{"formula": "monoclinic LaO4V", "case": "interstitial vanadium", "xc": "r2SCAN with HSE06 band edges", "emission bandwidth at 300 K for hole capture by a center of charge +2 [eV]": 0.61}
{"formula": "Ba6Nb4O18Sn", "sg": "R-3m, No. 166", "case": "H interstitial (H_i)", "xc": "r2SCAN with HSE06 band edges", "emission bandwidth at 300 K for hole capture by a center of charge 0 [eV]": 0.54}
{"formula": "orthorhombic As2O5", "case": "substitutional W impurity at the As site (W_As), 4a position with (x, y, z) = (0.12, 0.65, 0.9)", "xc": "HSE06 hybrid DFT", "remark": "further charges may be stable", "transition level ε(+1/0) measured from the VBM [eV]": 3.08, "transition level ε(+1/0) measured down from the CBM [eV]": 0.69}
{"formula": "Ru5ScY4", "sg": "P4/mmm, No. 123", "case": "neutral Sc vacancy (V_Sc), at the Sc-rich extreme", "xc": "r2SCAN meta-GGA", "remark": "ends as Ru on Sc's site beside a vacancy of Ru", "formation energy without structural relaxation [eV]": 5.63, "Δμ_tot [Bohr magnetons]": 0.0}
{"formula": "Sn3Zr5", "sg": "P6_3/mcm, No. 193", "case": "(0001)-oriented surface, terminated by 2 Zr, with Zr3Sn3 beneath", "xc": "r2SCAN meta-GGA", "work function [eV]": 2.86}
{"formula": "MnPdSb4", "sg": "P2/m, No. 10", "case": "(110)-oriented surface, terminated by 2 Sb, with MnPd beneath", "xc": "r2SCAN meta-GGA", "local magnetic moment of the topmost Mn atoms [Bohr magnetons]": 3.70}
{"formula": "Br9Rb3Sb2", "sg": "P2_1/c, No. 14", "case": "Br vacancy (V_Br), atomic position 4e: 0.18, 0.7, 0.61", "xc": "r2SCAN+rVV10 with HSE06 band edges", "number of unpaired spins in charge state +1": 0.00, "number of unpaired spins in charge state 0": 1, "number of unpaired spins in charge state -1": 0.00}
{"formula": "PtOF2", "sg": "Pca21", "case": "interstitial Li, in equilibrium with the phases into which the crystal would decompose", "xc": "r2SCAN+rVV10 with HSE06 band edges", "remark": "further charges may be stable", "defect formation energy at mid-gap [eV]": 0.04}